First-principles data

As4 Fe1 Na3 Sr3 (P63mc) | r²SCAN | net magnetic moment μ: 0.00 μ_B/atom
F6 Ga1 Mo1 V1 (R3m) | r2SCAN+U | net magnetic moment μ: 0.00 μ_B/atom
F4 O1 W1 (I4) | r2SCAN+rVV10 | net magnetic moment μ: 0.00 μ_B/atom
Cl8 Fe3 O2 Tl3 (Fmm2) | r2SCAN+U+rVV10 (remark: the magnetic order is undecided) | net magnetic moment μ: 0.31 μ_B/atom